DFT results

ruthenia (RuO2) (P42/mnm, #136), phosphorus at the oxygen position (P(O)), 1 in 16 by r²SCAN => ΔE_sub 3.65 eV
In2Al2AsP2Sb (Pm, #6) by PET-OMAD-S (machine-learned potential) => speed of sound (longitudinal, polycrystalline) 4.743 km/s, transverse acoustic velocity v_T in polycrystalline form 2.550 km/s, Debye temperature from elastic constants 288.0 K
diantimony trisulfide (Sb2S3) (Pnma, #62), two-dimensional structure, 1 layer by PBE+D3(BJ) => cleavage energy E_cl 0.58 J/m^2
HfOTe(11-20) surface (P3m1, #156), 3.5 Å film by optB88-vdW => calculated E_g^dir 2.124 eV
ScGaO3 (R3c, #161), neutral lithium interstitial (Li(i)), 40-atom cell by GGA-PBEsol => maximum atomic displacement in the host lattice 0.362 Å
Zn2SSe (R3m, #160), neutral selenium-on-sulfur antisite (Se(S)), 28-atom cell by r²SCAN => calculated widest gap in the density of states around E_F 2.082 eV, calculated E_LUMO − E_HOMO 2.082 eV
titanium(IV) oxide (TiO2), (001)-oriented film, about 9 Å thick, with Se for the outermost O by LDA => valence band maximum below the vacuum level 6.65 eV
CoFe, (010)-oriented film, about 10 Å thick ({110} on the underlying cubic axes) by GGA-PBEsol => electron work function 5.02 eV